First-principles data

cubic BAs in F-43m, temperature: 150
functional: Boltzmann equation in r²SCAN+rVV10
orientation-averaged phonon thermal conductivity at 150 K from r²SCAN Boltzmann transport calculations: 3418.13 W m-1 K-1
r2SCAN BTE phonon thermal conductivity κph in the direction of poorest heat conduction at 150 K: 3418.13 W m-1 K-1
max/min LTC anisotropy at 150 K (DFT-r2SCAN + BTE): 1.00
average frequency-normalised phonon linewidth at 150 K (Boltzmann transport, r2SCAN): 0.01 %
relative coherence contribution to the lattice thermal conductivity at 150 K (BTE, r2SCAN): 0.05 %